DFT results

According to r2SCAN+rVV10, Sn3Pb5O12 in P1 has an energy of mixing from Pb2O3 and Sn2O3 in the P21/c structure of -75.12 meV/atom.

According to mBEEF, Sn7PbO12 in P1 (remark: doubtful: it includes the strain energy of another functional's geometry) has an energy of mixing from Pb2O3 and Sn2O3 in the P21/c structure of 66.16 meV/atom.